Simulation summary

compound	space group	case	functional	remark	result
Nd$_{2}$Te$_{3}$O$_{12}$	C2/c, No. 15	-	r²SCAN	4f moments left out	magnetization M 0.00 μB per atom
Ni3Rh2	Immm	interstitial H	r²SCAN	in a cell of 20 atoms	binding energy of a single interstitial H atom -0.18 eV; volume occupied by a single inserted H atom 2.0 Å^3
Ti$_{3}$Ga$_{2}$N$_{2}$	P$\bar{3}$m1, No. 164	-	r²SCAN	-	shear modulus G 93 GPa; modulus of elasticity 234 GPa
Ni7CuSi16	Fm-3m	(111) surface, no spin	r²SCAN	-	surface formation energy 1.07 J/m^2